Calculated properties

Q: What does r²SCAN+rVV10 with HSE06 band edges give for substitutional lithium on the cadmium site in CdSeTe4Zn4 (No. 44) (under the most favorable growth conditions for the defect)?
A: The formation energy (EF = Eg/2) is -0.15 eV.

Task: estimate the r2SCAN result for Mo6S8Yb(01-12) (No. 148) (S-terminated, with half a plane of S and Mo beneath).
Answer: S surface-atom displacement along the outward normal, referenced to the slab center 0.14 angstrom

Q: What does r2SCAN give for C3S2Y6(001) (No. 12) (terminated by 2 S, with 3 Y beneath and, on the other side, terminated by 3 Y, with 3 C beneath)?
A: The γ_avg is 1.54 J/m² and the mean tensile surface stress averaged over in-plane directions is -0.2 N/m.

Q: What does r²SCAN with HSE06 band edges give for substitutional cobalt on the magnesium site in wurtzite-stannite Cu2MgS4Si (under the most favorable growth conditions for the defect)?
A: The formation energy (EF = Eg/2) is 0.03 eV.

Q: What does r²SCAN with HSE06 band edges give for substitutional chlorine on the oxygen site in Ca2O4Pd (No. 55) (Wyckoff position 4g (0.21, 0.05, 0), in equilibrium with the host's decomposition products)?
A: The formation energy E_f of the defect with charge +1 for a Fermi level at the top of the valence band is 0.64 eV, the formation energy E_f of the defect with charge 0 for a Fermi level at the top of the valence band is 2.12 eV and the formation energy E_f of the defect with charge -1 for a Fermi level at the top of the valence band is 4.54 eV.

Q: What does r²SCAN with HSE06 band edges give for La on Sr's site in SrTiO3 (Imma) (in the growth that favours it most) (remark: By its imaginary polar vibration the perfect crystal would distort at 0 K, and these numbers are for the undistorted form)?
A: The formation energy E_f of the defect with charge +1 for a Fermi level at the top of the valence band is -3.25 eV and the formation energy E_f of the defect with charge 0 for a Fermi level at the top of the valence band is 0.13 eV.

Task: estimate the HSE06 result for the (121) surface of BiNbO4 (Pnna) (ending in O over O and 2 O, from the bulk band edges).
Answer: ionization potential (IP) 8.06 eV

Task: estimate the r2SCAN result for Ca2O4Zr(010) (No. 55) (O-terminated, with Ca beneath).
Answer: specific surface energy 1.27 J/m²

Task: estimate the r²SCAN with HSE06 band edges result for substitutional fluorine on the oxygen site in Ag3BO3 (No. 167).
Answer: (-/+) defect level above the top of the valence band 1.93 eV and (-/+) defect level below the bottom of the conduction band 0.28 eV

Task: estimate the DD-RSH-CAM result for the hydrogen interstitial in AsIn4P3 (No. 215).
Answer: (0/+) defect level above the top of the valence band 1.18 eV and (0/+) defect level below the bottom of the conduction band 0.00 eV

Task: estimate the r2SCAN result for Ga4NiTm(010) (No. 63) (Ga-terminated, with Tm beneath).
Answer: E_vac − EF 4.43 eV

Q: What does r²SCAN+rVV10 give for SSe3Sn2(-111) (No. 2) (terminated by 2 Se, with 2 Sn beneath)?
A: The specific surface energy is 0.36 J/m².

Q: What does r²SCAN+rVV10 give for Te6Zr5(11-20) (No. 164) (terminated by Zr2Te4 (out of Zr3Te6), with Zr beneath and, on the other side, terminated by ZrTe2 (out of Zr3Te6), with Zr beneath)?
A: The γ_avg is 1.02 J/m² and the mean tensile surface stress averaged over in-plane directions is 0.6 N/m.

Q: What does r²SCAN with HSE06 band edges give for the hydrogen interstitial in low cordierite Al4Mg2O18Si5 (under the most favorable growth conditions for the defect)?
A: The formation energy (EF = Eg/2) is 1.46 eV.

Q: What does HSE06 give for Li on Mg's site next to Li on Mg's site in MgO (Fm-3m)?
A: The pairing energy (Fermi level at the valence band maximum, positive means attraction) is 0.33 eV, the pairing energy (Fermi level in the middle of the gap, positive means attraction) is -0.48 eV, the pairing energy (Fermi level at the conduction band minimum, positive means attraction) is -0.48 eV and the pairing energy (neutral pair from neutral constituents, positive means attraction) is 0.39 eV.

Q: What does r²SCAN+rVV10 give for a randomly mixed alloy of AgInS1.792Se0.208 (No. 122)?
A: The volume is 24.6 Å³ per atom.